Calculated properties

BaLa2ZnO5 [#140] (temperature: 300, mass of: Ba, mass: 40.0) was studied in Boltzmann equation in the hybrid HSE06, with Ba's mass set to 40, where its orientationally averaged κph at T = 300 K from the BTE with HSE06 force constants and an artificial mass for one element equals 2.25 W/(m K), its lattice thermal conductivity along the most conductive direction at 300 K from the Boltzmann transport equation (HSE06, atomic mass of one element changed) equals 2.39 W/(m K), its lowest directional κL at 300 K from the HSE06 phonon Boltzmann transport equation with one element's mass modified equals 2.18 W/(m K), its lattice thermal conductivity anisotropy ratio κ_max/κ_min at 300 K (BTE, HSE06, one element's mass changed) equals 1.10, its directionally averaged lattice thermal conductivity of the isotopically pure crystal at 300 K from the Boltzmann transport equation using HSE06, with an altered atomic mass for one element equals 2.25 W/(m K) and its phonon ⟨Γ/ω⟩ at 300 K (HSE06, BTE, modified mass for one element) equals 4.05 %.
ilmenite zinc metastannate (temperature: 300, mass of: Zn, mass: 24.3) was studied in Boltzmann equation in the hybrid HSE06, with Zn's mass set to 24.3, where its orientationally averaged κph at T = 300 K from the BTE with HSE06 force constants and an artificial mass for one element equals 8.32 W/(m K), its lattice thermal conductivity along the most conductive direction at 300 K from the Boltzmann transport equation (HSE06, atomic mass of one element changed) equals 9.29 W/(m K), its lowest directional κL at 300 K from the HSE06 phonon Boltzmann transport equation with one element's mass modified equals 6.37 W/(m K), its lattice thermal conductivity anisotropy ratio κ_max/κ_min at 300 K (BTE, HSE06, one element's mass changed) equals 1.46, its directionally averaged lattice thermal conductivity of the isotopically pure crystal at 300 K from the Boltzmann transport equation using HSE06, with an altered atomic mass for one element equals 8.41 W/(m K) and its phonon ⟨Γ/ω⟩ at 300 K (HSE06, BTE, modified mass for one element) equals 2.09 %.
Within Boltzmann equation in the hybrid HSE06, with Sc's mass set to 128, CaSc2Te4 [P2/m] (temperature: 300, mass of: Sc, mass: 128.0) is found to have an orientationally averaged κph at T = 300 K from the BTE with HSE06 force constants and an artificial mass for one element of 2.72 W/(m K), a lattice thermal conductivity along the most conductive direction at 300 K from the Boltzmann transport equation (HSE06, atomic mass of one element changed) of 3.52 W/(m K), a lowest directional κL at 300 K from the HSE06 phonon Boltzmann transport equation with one element's mass modified of 1.60 W/(m K), a lattice thermal conductivity anisotropy ratio κ_max/κ_min at 300 K (BTE, HSE06, one element's mass changed) of 2.20, a directionally averaged lattice thermal conductivity of the isotopically pure crystal at 300 K from the Boltzmann transport equation using HSE06, with an altered atomic mass for one element of 2.75 W/(m K) and a phonon ⟨Γ/ω⟩ at 300 K (HSE06, BTE, modified mass for one element) of 1.54 %.
LiCa2FeN2 [#136] (temperature: 300, mass of: Li, mass: 100.0) was studied in Boltzmann equation in the hybrid HSE06, with Li's mass set to 100 (remark: without scattering by spins), where its orientationally averaged κph at T = 300 K from the BTE with HSE06 force constants and an artificial mass for one element equals 5.59 W/(m K), its lattice thermal conductivity along the most conductive direction at 300 K from the Boltzmann transport equation (HSE06, atomic mass of one element changed) equals 5.84 W/(m K), its lowest directional κL at 300 K from the HSE06 phonon Boltzmann transport equation with one element's mass modified equals 5.08 W/(m K), its lattice thermal conductivity anisotropy ratio κ_max/κ_min at 300 K (BTE, HSE06, one element's mass changed) equals 1.15, its directionally averaged lattice thermal conductivity of the isotopically pure crystal at 300 K from the Boltzmann transport equation using HSE06, with an altered atomic mass for one element equals 5.97 W/(m K) and its lattice thermal conductivity along the a axis at 300 K from the Boltzmann transport equation using HSE06, with the mass of one element altered equals 5.84 W/(m K).
alpha-dicalcium silicate [#164] (temperature: 300, mass of: Si, mass: 72.6) was studied in Boltzmann equation in the hybrid HSE06, with Si's mass set to 72.6, where its orientationally averaged κph at T = 300 K from the BTE with HSE06 force constants and an artificial mass for one element equals 3.86 W/(m K), its lattice thermal conductivity along the most conductive direction at 300 K from the Boltzmann transport equation (HSE06, atomic mass of one element changed) equals 6.46 W/(m K), its lowest directional κL at 300 K from the HSE06 phonon Boltzmann transport equation with one element's mass modified equals 2.56 W/(m K), its lattice thermal conductivity anisotropy ratio κ_max/κ_min at 300 K (BTE, HSE06, one element's mass changed) equals 2.52, its directionally averaged lattice thermal conductivity of the isotopically pure crystal at 300 K from the Boltzmann transport equation using HSE06, with an altered atomic mass for one element equals 3.91 W/(m K) and its phonon ⟨Γ/ω⟩ at 300 K (HSE06, BTE, modified mass for one element) equals 2.15 %.
SrPtO3 [#63] (temperature: 300, mass of: Sr, mass: 40.1) was studied in Boltzmann equation in the hybrid HSE06, with Sr's mass set to 40.1, where its orientationally averaged κph at T = 300 K from the BTE with HSE06 force constants and an artificial mass for one element equals 31.08 W/(m K), its lattice thermal conductivity along the most conductive direction at 300 K from the Boltzmann transport equation (HSE06, atomic mass of one element changed) equals 56.92 W/(m K), its lowest directional κL at 300 K from the HSE06 phonon Boltzmann transport equation with one element's mass modified equals 12.65 W/(m K), its lattice thermal conductivity anisotropy ratio κ_max/κ_min at 300 K (BTE, HSE06, one element's mass changed) equals 4.50, its directionally averaged lattice thermal conductivity of the isotopically pure crystal at 300 K from the Boltzmann transport equation using HSE06, with an altered atomic mass for one element equals 31.37 W/(m K) and its phonon ⟨Γ/ω⟩ at 300 K (HSE06, BTE, modified mass for one element) equals 0.65 %.
CuPt-ordered GaAlAs2 [R3m] (temperature: 300, mass of: Al, mass: 37.4) was studied in Boltzmann equation in the hybrid HSE06, with Al's mass set to 37.4, where its orientationally averaged κph at T = 300 K from the BTE with HSE06 force constants and an artificial mass for one element equals 43.14 W/(m K), its lattice thermal conductivity along the most conductive direction at 300 K from the Boltzmann transport equation (HSE06, atomic mass of one element changed) equals 45.31 W/(m K), its lowest directional κL at 300 K from the HSE06 phonon Boltzmann transport equation with one element's mass modified equals 38.81 W/(m K), its lattice thermal conductivity anisotropy ratio κ_max/κ_min at 300 K (BTE, HSE06, one element's mass changed) equals 1.17, its directionally averaged lattice thermal conductivity of the isotopically pure crystal at 300 K from the Boltzmann transport equation using HSE06, with an altered atomic mass for one element equals 43.85 W/(m K) and its phonon ⟨Γ/ω⟩ at 300 K (HSE06, BTE, modified mass for one element) equals 0.35 %.
Within Boltzmann equation in the hybrid HSE06, with Zn's mass set to 111, ZnBeTe2 [I-42d] (temperature: 300, mass of: Zn, mass: 111.0) is found to have an orientationally averaged κph at T = 300 K from the BTE with HSE06 force constants and an artificial mass for one element of 10.96 W/(m K), a lattice thermal conductivity along the most conductive direction at 300 K from the Boltzmann transport equation (HSE06, atomic mass of one element changed) of 11.15 W/(m K), a lowest directional κL at 300 K from the HSE06 phonon Boltzmann transport equation with one element's mass modified of 10.59 W/(m K), a lattice thermal conductivity anisotropy ratio κ_max/κ_min at 300 K (BTE, HSE06, one element's mass changed) of 1.05, a directionally averaged lattice thermal conductivity of the isotopically pure crystal at 300 K from the Boltzmann transport equation using HSE06, with an altered atomic mass for one element of 11.57 W/(m K) and a phonon ⟨Γ/ω⟩ at 300 K (HSE06, BTE, modified mass for one element) of 0.57 %.
Li2SnSe3 [#9] (temperature: 300, mass of: Li, mass: 28.0) was studied in Boltzmann equation in the hybrid HSE06, with Li's mass set to 28, where its orientationally averaged κph at T = 300 K from the BTE with HSE06 force constants and an artificial mass for one element equals 2.10 W/(m K), its lattice thermal conductivity along the most conductive direction at 300 K from the Boltzmann transport equation (HSE06, atomic mass of one element changed) equals 2.71 W/(m K), its lowest directional κL at 300 K from the HSE06 phonon Boltzmann transport equation with one element's mass modified equals 1.79 W/(m K), its lattice thermal conductivity anisotropy ratio κ_max/κ_min at 300 K (BTE, HSE06, one element's mass changed) equals 1.52, its directionally averaged lattice thermal conductivity of the isotopically pure crystal at 300 K from the Boltzmann transport equation using HSE06, with an altered atomic mass for one element equals 2.13 W/(m K) and its phonon ⟨Γ/ω⟩ at 300 K (HSE06, BTE, modified mass for one element) equals 2.30 %.
Within Boltzmann equation in the hybrid HSE06, with Si's mass set to 73, K2HgSiTe4 [I-42m] (temperature: 300, mass of: Si, mass: 73.0) is found to have an orientationally averaged κph at T = 300 K from the BTE with HSE06 force constants and an artificial mass for one element of 0.55 W/(m K), a lattice thermal conductivity along the most conductive direction at 300 K from the Boltzmann transport equation (HSE06, atomic mass of one element changed) of 0.96 W/(m K), a lowest directional κL at 300 K from the HSE06 phonon Boltzmann transport equation with one element's mass modified of 0.34 W/(m K), a lattice thermal conductivity anisotropy ratio κ_max/κ_min at 300 K (BTE, HSE06, one element's mass changed) of 2.81, a directionally averaged lattice thermal conductivity of the isotopically pure crystal at 300 K from the Boltzmann transport equation using HSE06, with an altered atomic mass for one element of 0.55 W/(m K) and a phonon ⟨Γ/ω⟩ at 300 K (HSE06, BTE, modified mass for one element) of 6.68 %.
Sr4ZrO6 [#167] (temperature: 300, mass of: Zr, mass: 43.0) was studied in Boltzmann equation in the hybrid HSE06, with Zr's mass set to 43, where its orientationally averaged κph at T = 300 K from the BTE with HSE06 force constants and an artificial mass for one element equals 2.61 W/(m K), its lattice thermal conductivity along the most conductive direction at 300 K from the Boltzmann transport equation (HSE06, atomic mass of one element changed) equals 3.66 W/(m K), its lowest directional κL at 300 K from the HSE06 phonon Boltzmann transport equation with one element's mass modified equals 2.08 W/(m K), its lattice thermal conductivity anisotropy ratio κ_max/κ_min at 300 K (BTE, HSE06, one element's mass changed) equals 1.76, its directionally averaged lattice thermal conductivity of the isotopically pure crystal at 300 K from the Boltzmann transport equation using HSE06, with an altered atomic mass for one element equals 2.61 W/(m K) and its phonon ⟨Γ/ω⟩ at 300 K (HSE06, BTE, modified mass for one element) equals 3.12 %.
ScInN2 [Pmc21] (temperature: 300, mass of: In, mass: 69.7) was studied in Boltzmann equation in the hybrid HSE06, with In's mass set to 69.7, where its orientationally averaged κph at T = 300 K from the BTE with HSE06 force constants and an artificial mass for one element equals 60.88 W/(m K), its lattice thermal conductivity along the most conductive direction at 300 K from the Boltzmann transport equation (HSE06, atomic mass of one element changed) equals 69.61 W/(m K), its lowest directional κL at 300 K from the HSE06 phonon Boltzmann transport equation with one element's mass modified equals 52.64 W/(m K), its lattice thermal conductivity anisotropy ratio κ_max/κ_min at 300 K (BTE, HSE06, one element's mass changed) equals 1.32, its directionally averaged lattice thermal conductivity of the isotopically pure crystal at 300 K from the Boltzmann transport equation using HSE06, with an altered atomic mass for one element equals 61.05 W/(m K) and its phonon ⟨Γ/ω⟩ at 300 K (HSE06, BTE, modified mass for one element) equals 0.50 %.
Within Boltzmann equation in the hybrid HSE06, with As's mass set to 31, boron subarsenide [#166] (temperature: 300, mass of: As, mass: 31.0) is found to have an orientationally averaged κph at T = 300 K from the BTE with HSE06 force constants and an artificial mass for one element of 189.26 W/(m K), a lattice thermal conductivity along the most conductive direction at 300 K from the Boltzmann transport equation (HSE06, atomic mass of one element changed) of 195.04 W/(m K), a lowest directional κL at 300 K from the HSE06 phonon Boltzmann transport equation with one element's mass modified of 177.69 W/(m K), a lattice thermal conductivity anisotropy ratio κ_max/κ_min at 300 K (BTE, HSE06, one element's mass changed) of 1.10, a directionally averaged lattice thermal conductivity of the isotopically pure crystal at 300 K from the Boltzmann transport equation using HSE06, with an altered atomic mass for one element of 211.70 W/(m K) and a phonon ⟨Γ/ω⟩ at 300 K (HSE06, BTE, modified mass for one element) of 0.10 %.
Cu2Mg(PO4)2 [#2] (temperature: 300, mass of: Mg, mass: 63.5) was studied in Boltzmann equation in the hybrid HSE06, with Mg's mass set to 63.5 (remark: without scattering by spins), where its orientationally averaged κph at T = 300 K from the BTE with HSE06 force constants and an artificial mass for one element equals 2.54 W/(m K), its lattice thermal conductivity along the most conductive direction at 300 K from the Boltzmann transport equation (HSE06, atomic mass of one element changed) equals 3.72 W/(m K), its lowest directional κL at 300 K from the HSE06 phonon Boltzmann transport equation with one element's mass modified equals 1.55 W/(m K), its lattice thermal conductivity anisotropy ratio κ_max/κ_min at 300 K (BTE, HSE06, one element's mass changed) equals 2.40, its directionally averaged lattice thermal conductivity of the isotopically pure crystal at 300 K from the Boltzmann transport equation using HSE06, with an altered atomic mass for one element equals 2.55 W/(m K) and its lattice thermal conductivity along the a axis at 300 K from the Boltzmann transport equation using HSE06, with the mass of one element altered equals 3.35 W/(m K).
magnesium tetraboride [#62] (temperature: 300, mass of: Mg, mass: 6.1) was studied in Boltzmann equation in the hybrid HSE06, with Mg's mass set to 6.1, where its orientationally averaged κph at T = 300 K from the BTE with HSE06 force constants and an artificial mass for one element equals 31.04 W/(m K), its lattice thermal conductivity along the most conductive direction at 300 K from the Boltzmann transport equation (HSE06, atomic mass of one element changed) equals 38.23 W/(m K), its lowest directional κL at 300 K from the HSE06 phonon Boltzmann transport equation with one element's mass modified equals 26.97 W/(m K), its lattice thermal conductivity anisotropy ratio κ_max/κ_min at 300 K (BTE, HSE06, one element's mass changed) equals 1.42, its directionally averaged lattice thermal conductivity of the isotopically pure crystal at 300 K from the Boltzmann transport equation using HSE06, with an altered atomic mass for one element equals 32.59 W/(m K) and its phonon ⟨Γ/ω⟩ at 300 K (HSE06, BTE, modified mass for one element) equals 0.94 %.
Within Boltzmann equation in the hybrid HSE06, with Y's mass set to 157.2, Gd5Y3O12 [#24] (temperature: 300, mass of: Y, mass: 157.2) (remark: without scattering by spins) is found to have an orientationally averaged κph at T = 300 K from the BTE with HSE06 force constants and an artificial mass for one element of 10.41 W/(m K), a lattice thermal conductivity along the most conductive direction at 300 K from the Boltzmann transport equation (HSE06, atomic mass of one element changed) of 10.50 W/(m K), a lowest directional κL at 300 K from the HSE06 phonon Boltzmann transport equation with one element's mass modified of 10.29 W/(m K), a lattice thermal conductivity anisotropy ratio κ_max/κ_min at 300 K (BTE, HSE06, one element's mass changed) of 1.02, a directionally averaged lattice thermal conductivity of the isotopically pure crystal at 300 K from the Boltzmann transport equation using HSE06, with an altered atomic mass for one element of 10.46 W/(m K) and a lattice thermal conductivity along the a axis at 300 K from the Boltzmann transport equation using HSE06, with the mass of one element altered of 10.50 W/(m K).